Simulation summary

## In3GaN4 (Cm)
the study of doping limits (r2SCAN, against HSE06's band edges) results
n-type pinning energy below the CBM: -2.29 eV
p-type Fermi level limit above E$_{v}$: 0.48 eV
max(n-type doping limit below CBM, p-type doping limit above VBM): 0.48 eV

## monoclinic CdCu$_{4}$Si$_{2}$S$_{7}$ (Cc)
the study of doping limits (r2SCAN, against HSE06's band edges) results
n-type pinning energy below the CBM: 1.74 eV
p-type Fermi level limit above E$_{v}$: 0.27 eV
max(n-type doping limit below CBM, p-type doping limit above VBM): 1.74 eV

## petzite AuAg$_{3}$Te$_{2}$
the study of doping limits (r2SCAN+rVV10, against HSE06's band edges) results
n-type pinning energy below the CBM: -0.02 eV

## orthorhombic La$_{3}$SbN$_{2}$ (Pmmn)
the study of doping limits (r2SCAN, against HSE06's band edges) results
n-type pinning energy below the CBM: -1.366 eV
p-type Fermi level limit above E$_{v}$: -0.41 eV